Computed values

Task: estimate the r2SCAN result for the (111) face of InBr [No. 63].
Answer: surface formation energy 0.11 J m-2

Task: estimate the r2SCAN result for the (311) face of PaCoGe [No. 216] (spin polarisation off) (remark: may be polar).
Answer: surface formation energy 1.71 J m-2

Task: estimate the r2SCAN result for the (010) surface of Zn9Ga4Te11 [Cm].
Answer: surface formation energy 0.31 J m-2

Task: estimate the PBEsol result for the (103) face of Ni2InP [No. 59] (spin polarisation off).
Answer: surface formation energy 1.23 J m-2

Task: estimate the r2SCAN result for the (101) surface of InSn2TeSe2 [Imm2].
Answer: surface formation energy 0.22 J m-2

Task: estimate the r2SCAN result for the (31-1) face of HfTiTa4O8N4 [No. 4].
Answer: surface formation energy 1.35 J m-2

Task: estimate the r2SCAN result for the (11-1) surface of Ba2PbSc2S6 [C2/c].
Answer: surface formation energy 0.43 J m-2

Task: estimate the r2SCAN result for the (102) face of CdSiSb2 [No. 122].
Answer: surface formation energy 0.51 J m-2